DFT results

the AlZnNi4Hf2 (10-10) surface [P-3m1] (7.0 Å film) was studied in r2SCAN+rVV10, where its work function equals 4.0 eV.